{"formula": "KAuSe2O8", "sg": "P-1", "case": "on the lattice of KAuS2O8", "xc": "HSE06+BSE", "binding energy of the lowest direct exciton [eV]": 2.266, "energy of the lowest bright exciton [eV]": 3.031, "onset of strong absorption (10 per μm) [eV]": 2.926}
{"formula": "Gd2MoO2", "sg": "I4/mmm, no. 139", "case": "uniaxial [001] strain of +1%", "xc": "DFT-HSE06", "net moment [μB/atom]": 3.61}
{"formula": "B4P3As", "sg": "I-42m", "xc": "PET-OMat-S (machine-learned potential)", "lowest optical phonon at the zone centre (negative if imaginary) [cm⁻¹]": 255.7}
{"formula": "TaMn2Ga", "sg": "P4/mmm, no. 123", "xc": "WC", "density of states within about 0.2 eV of the Fermi level [states/eV per atom]": 0.651, "mean Fermi velocity [10⁵ m/s]": 2.536, "spin polarisation near the Fermi level [%]": -64.39, "largest spin moment on one atom [μB]": 1.242}
{"formula": "InAl4N2P3", "sg": "R3m, no. 160", "case": "+1% (0001) biaxial strain", "xc": "evGW0@r2SCAN", "theoretical band gap [eV]": 1.01}
{"formula": "Na6AsPS8", "sg": "Pm", "case": "+2% uniaxial strain along [001], other dimensions held", "xc": "r2SCAN+rVV10", "remark": "doubtful", "mean electron mass [m_e]": 2.00}
{"formula": "Nb2Co2GaBi", "sg": "I-42d, no. 122", "xc": "DFT-PBEsol", "volume [Å³/atom]": 16.6}
{"formula": "indium monoantimonide (InSb)", "sg": "C2/m, no. 12", "xc": "DFT-PBEsol", "density of states within about 0.2 eV of the Fermi level [states/eV per atom]": 0.545, "mean Fermi velocity [10⁵ m/s]": 11.01}